{"formula": "FLuS", "sg": "P4/nmm, no. 129", "xc": "B3PW91", "computed direct band gap [eV]": 2.778}
{"formula": "Al5As3PSb", "sg": "Imm2, no. 44", "case": "on the lattice of Ga5PAs3Sb", "xc": "optB86b-vdW", "computed direct band gap [eV]": 1.141}